First-principles data

## C2H6(ads) → C2H5(ads) + H(ads) on Si-terminated CoSi2(111)
harmonic transition-state theory on RPBE//rev-vdW-DF2 results
log10 of the site-normalized backward rate constant in s⁻¹ at unit coverages, 300 °C: 2.0
log10 of the fraction of gas-phase collisions with the surface that lead to reaction at 300 °C: -15.6

## HfCp(NMe2)3 adsorbed on Si(100)-(2×1), with one F on each dimer atom, coverage 0.85 per nm², reacted: split into HfC9H17N2F (with F from the surface, unbound) and C2H6N (on Si), 1 Hf-N bond opened
rev-vdW-DF2//r²SCAN+rVV10 results
remark: not checked against measurements; other products may be lower
adsorption energy of the reacted state relative to the gas-phase molecule (negative if exothermic): -1.62 eV

## Heusler CuNi2Sb, r2SCAN structure
HSE06 + Boltzmann transport with a constant mean free path results
remark: the same calculation in r2SCAN missed its lab check; the lattice has imaginary phonons at 295 K in one or more functionals
295 K ordinary Hall coeff. (low field, − for electrons, + for holes): 0.581 ×10⁻¹⁰ m³/C

## 2×1 reconstruction of the Si0.5Ge0.5 (100) surface terminated with one hydrogen per dimerized atom, reaction PH3 → PH2* + H* (opening one of the surface's Si-Ge bonds), 1.22 nm² cell
r²SCAN+rVV10 results
remark: this method missed its lab check on barriers; one random arrangement of the alloy
activation energy from the adsorbed state: 1.61 eV
transition-state energy relative to the separated reactants: 1.38 eV

## Mg-doped wurtzite ZnO with Mg on 66.7% of cation sites, stress-free, one quasi-random Mg32Zn16O48 cell
DFT-HSE06 results
remark: this method missed its lab check
calculated band gap (counting any defect levels): 4.09 eV

## a-InGaZnO4 model prepared by cooling at 3 K/ps, Ga atom (neighbours O at 1.85, 1.86, 1.86 and 1.87 Å; nearest metal Zn at 2.99 Å), defect-free, quenched sample 8
LAK ΔSCF on r²SCAN geometries results
remark: not checked against measurements; a learned potential made the glass
XPS chemical shift ΔEb of the Ga 2p level relative to its mean in the defect-free film: 0.00 eV

## AlRu (Pm-3m), P_{i}, under 1 bar of P2, if no compound forms
r²SCAN+rVV10 on rescaled r²SCAN geometries results
remark: not checked against measurements
common logarithm of the equilibrium P-to-host atom ratio in solid solution at 100 °C: -28.9
common logarithm of the equilibrium P-to-host atom ratio in solid solution at 400 °C: -18.3
common logarithm of the equilibrium P-to-host atom ratio in solid solution at 800 °C: -13.3

## α-AlF3(01-12) at its fivefold site, reaction Al* + 3 F* + HBr(g) → Al vacancy + AlF2Br(g) + HF(g) at a top Al atom (originally bonded to 5 F), 1.92 nm² cell
HSE06-D3(BJ)//r²SCAN+rVV10 results
remark: r2SCAN+rVV10 missed its lab check on which materials etch
energy of the overall reaction per atom removed: 5.37 eV

## gaseous Al(OiPr)3, name: triisopropoxoaluminium
ωB97M-V//ωB97X-D3(BJ) results
cation energy change on optimisation from the neutral molecule's geometry: -0.69 eV

## gaseous ZrCpF, name: (cyclopentadienyl)fluorozirconium
ωB97M-V//ωB97X-D3(BJ) results
remark: not checked against measurements; a ground state's spin is unsure
adiabatic electron affinity (EA_a): 0.48 eV
anion vertical electron detachment energy (VEDE): 0.49 eV

## a-TiO2 slab with 4.1 surface OH per nm², reaction O-[C5H13O2Si]* + Hf(NMe2)4 → O-Hf(NMe2)3* + [C5H13O2Si]NMe2* (Hf(NMe2)4 = tetrakis(dimethylamido)hafnium) at a full inhibitor layer of trimethoxy(propyl)silane (bound by Si(nPr)(OMe)3 + H* → SiC5H13O2* + CH4O; 2.0 per nm²), less one molecule per cell,, 1.46 nm² cell, gas at 10 Pa
transition-state theory on r²SCAN+rVV10 results
remark: not checked against measurements; an unconfirmed saddle; one patch of a glass that a learned potential made; other bonds change too; the product can fall back, so it assumes a further step that takes 1 s; with estimated vibrations
log10 of the net rate per site in s⁻¹ at 150 °C, ignoring competing reactions: -12.4
log10 of the net rate per site in s⁻¹ at 250 °C, ignoring competing reactions: -13.5
log10 of the net rate per site in s⁻¹ at 350 °C, ignoring competing reactions: -14.4

## polar orthorhombic (Pca21) ZrO2 with Cd on 6.25% of the cation sites and compensating vacancies on 3.12% of the O sites, stress-free, one quasi-random Zr30Cd2O62 cell, lowest unconstrained path found for polarization reversal in 32 formula units
DFT-r2SCAN results
remark: not checked against measurements
ferroelectric switching barrier: 31.4 meV per formula unit

## adsorbed Co cluster of 4 atoms on alpha-cristobalite SiO2 (101) having 4.9 Si-CH3 terminations per nm², lowest form found, unreacted with the surface
rev-vdW-DF2 results
remark: the same calculation in r2SCAN+rVV10 missed its lab check; an atom lies within the surface; rests on an intact structure that is metastable against reacting with the surface
E_(N−1) + E1 − EN (adsorbed clusters and isolated adatom): 3.21 eV

## t-ZrO2 (100) slab in vacuum (P42/nmc, 8 cation layers), indexed on a 3.6 × 3.6 × 5.2 Å cell, with 3 × (O added as a peroxide) on each face per 37 Å² cell
r²SCAN+rVV10 results
remark: the same calculation in HSE06 missed its lab check; it may have no barrier to the lower form; only metastable; the k-mesh can miss a band edge
mean bulk-based ionization potential (IP) of the top and bottom surfaces: 6.86 eV

## Ru (P63/mmc), jump of one solute Ga atom into a neighboring Ru vacancy, 2.7 Å jump with fractional vector 1, 1, 0
DFT-r2SCAN results
remark: not checked against measurements
migration energy Em: 0.71 eV

## gas-phase ion-pair formation e⁻ + AsH2(NEtMe) → AsH(NEtMe)⁺ + H⁻ + e⁻
CCSD(T)//ωB97X-D3(BJ) results
remark: not checked against measurements
thermochemical threshold at 0 K: 8.69 eV

## amorphous Si3N4 with surface densities of 4.3 NH2 and 4.3 NH per nm², reaction [CHO2]* + Mo(CO)6 → [CHO2]Mo(CO)5* + CO at a full inhibitor layer of HCOOH (bound by HCOOH + NH2* → CHO2* + NH3; 4.3 per nm²), 1.16 nm² cell
r²SCAN+rVV10 results
remark: not checked against measurements; its edge-sharing tetrahedra may be unusually reactive; one patch of a glass that a learned potential made; the separated products may be too high; the slab has a lower form
energy of the separated products relative to the separated reactants: 0.50 eV

## gaseous TeH(SMe), name: hydrido(methanethiolato)tellurium
binary-encounter-Bethe (BEB) theory on Hartree-Fock orbitals with an ωB97M-V threshold results
remark: not checked against measurements
rate coefficient for ionization by electron impact (Maxwell–Boltzmann distribution, k_BT_e = 2 eV): 7.3e-16 m³/s
rate coefficient for ionization by electron impact (Maxwell–Boltzmann distribution, k_BT_e = 3 eV): 4.7e-15 m³/s
rate coefficient for ionization by electron impact (Maxwell–Boltzmann distribution, k_BT_e = 5 eV): 2.5e-14 m³/s
rate coefficient for ionization by electron impact (Maxwell–Boltzmann distribution, k_BT_e = 10 eV): 1.1e-13 m³/s

## Sc-substituted polar orthorhombic HfO2 with Sc on 6.25% of cation sites and 1.56% of the O sites vacant to compensate it, (001) film at +3% biaxial strain, one quasi-random Hf30Sc2O63 cell
r²SCAN+rVV10 results
ECN of Sc: 5.8
average bond distance of Sc to its bonded neighbors: 2.145 Å
ECN of Hf: 6.4
average bond distance of Hf to its bonded neighbors: 2.141 Å
ECN of O: 3.3
average bond distance of O to its bonded neighbors: 2.142 Å

## gaseous W(OB(OSiH3)2)Cl4
ωB97M-V//ωB97X-D3(BJ) results
ground-state spin multiplicity: 2

## amorphous In-Ga-Zn oxide (In:Ga:Zn = 3:1:2), O atom (bonded to 1 In and 3 Zn; 3.48 Å from the defect) at an O vacancy (charge 0; the missing O was bonded to 3 In; nearest metals In at 1.3 Å, In at 1.9 Å, In at 2.6 Å, In at 3.6 Å and Zn at 3.8 Å)
DFT-r2SCAN results
remark: such values missed their lab check; a learned potential made the glass
C_Q (e²qQ/h) of ¹⁷O: 1.48 MHz
quadrupolar asymmetry parameter ηQ: 0.51

## gas-phase reaction Si(nPr)Cl3 + NH3 → Si(nPr)Cl2(NH2) + HCl
r²SCAN-D4//PBE0-D3(BJ) results
remark: not checked against measurements; the barrier from the reactants' complex may be much higher
apparent enthalpy barrier of the single step at 298 K, relative to infinitely separated reactants: 47.5 kJ mol⁻¹

## elementary step Ta(CH3)3Cl* + AlH(CH3)2Cl* → TaH(CH3)3Cl* + Al(CH3)2Cl* on Al-terminated Al3Ta(110)
RPBE//rev-vdW-DF2 results
remark: this method puts whole depositions too far uphill
ΔE of reaction with adsorbates at infinite separation: 0.17 eV

## near-interface Si dangling bond with two Si and one Ge back-bonds at SiO2 on Si-strained Si0.5Ge0.5(001), 0.8 Å into the Si0.5Ge0.5 from interface 2, total charge 0, reaction: Si• + H2O → Si-OH + H
RPBE + transition-state theory with a kT/h prefactor results
remark: one path at one site in one model; the released atom ends up bonded, not free; not checked against measurements
decadic logarithm of the forward rate constant in 1/s, corrected for zero-point energy, at 125 °C: 2.6
decadic logarithm of the forward rate constant in 1/s, corrected for zero-point energy, at 400 °C: 7.1
zero-point-corrected log10 of the reverse reaction rate in s⁻¹ at 125 °C: -5.9
zero-point-corrected log10 of the reverse reaction rate in s⁻¹ at 400 °C: 2.0

## isolated neutral Ar–Co atom pair, lowest electronic state found, relative to the separate atoms
scalar-relativistic ωB97M-V results
remark: not checked against measurements
pair interaction energy at an interatomic distance of 1.8 Å: 2.615 eV
pair interaction energy at an interatomic distance of 2 Å: 1.458 eV
pair interaction energy at an interatomic distance of 2.2 Å: 0.889 eV
pair interaction energy at an interatomic distance of 2.4 Å: 0.649 eV
pair interaction energy at an interatomic distance of 2.6 Å: 0.439 eV
pair interaction energy at an interatomic distance of 2.8 Å: 0.268 eV

## alpha-Al2O3 (R-3c), C on Al's site next to C on Al's site, charge +2, Ci symmetry, local vibrational mode: the 3rd highest of 6, shared by the defect's C and C
DFT-r2SCAN results
proportion of the vibrational mode's kinetic energy carried by one atom of the defect's carbon pair: 0.38
modal KE fraction on the other defect C: 0.37
KE(O)/KE(mode) for O at 1.31 Å from defect C (higher ratio of 2 such atoms): 0.06
mode kinetic energy fraction on O at 1.31 Å from the defect C atom (lower value of 2 such neighbors): 0.06
KE(O)/KE(mode) for O at 1.32 Å from defect C (higher ratio of 2 such atoms): 0.04
mode kinetic energy fraction on O at 1.32 Å from the defect C atom (lower value of 2 such neighbors): 0.04

## cubic diamond (C), Hf_{C}, net spin 1 μB at charge +1 and 0 μB at charge 0
DFT-HSE06 results
remark: such values missed their lab check
0 K emission peak width (FWHM) for capture of a CBM electron by the +1 charge state: 0.24 eV

## monoclinic HfO2 (P21/c), Na on Hf's site, net spin 3 μB at charge +2 and 2 μB at charge +1
DD-r²SCAN + one-dimensional multiphonon theory with HSE06 coupling results
remark: the spin is unsure; the same atoms are lower as another defect; the host also self-traps holes; from an extrapolated curve; such values missed their lab check badly, and real capture can be far faster
direct MPE hole capture cross section at 300 K (initial charge +1): 5.3e-17 cm²

## amorphous In2O3 containing an H_i defect, charge -1, with H bonded to In at 1.79 Å, In at 1.86 Å, and 2.31 Å from the nearest O
DFT-r2SCAN results
remark: a learned potential made the glass; this method's wavenumbers just missed their lab check
highest H vibrational frequency in the harmonic approximation: 1839 1/cm
Bader net charge on hydrogen: -0.44 e

## NiSi (Pnma), MnP-type structure, axes b < a < c, in uniaxial strain normal to (100), lateral lattice held
DFT-r2SCAN results
remark: not checked against measurements; not well converged with the k-mesh, so an early peak may not be real
ideal strength under uniaxial strain (first maximum of the true stress): 28.9 GPa
engineering tensile strain at peak stress: 21 %
ratio of theoretical strength to longitudinal modulus: 0.093

## 4H-CSi, Ag_{Si}, in its lowest form at each charge
DFT-HSE06 results
remark: not checked against measurements
lowest eigenvalue of the elastic dipole tensor in charge state +1, with the Fermi level at the VBM (positive for lattice expansion): 7.9 eV
intermediate principal value of the elastic dipole tensor (positive = expansive) for charge state +1, Fermi level at the VBM: 12.1 eV
P_max(q = +1, EF = E_VBM), largest eigenvalue of the elastic dipole tensor (positive = expansion): 15.3 eV

## CCl2Br⁻ + H dissociation channel of electron attachment to an isolated CHCl2Br molecule
B2GP-PLYP-D3(BJ)//ωB97X-D3(BJ) results
remark: not checked against measurements
thermochemical threshold at 0 K: 1.81 eV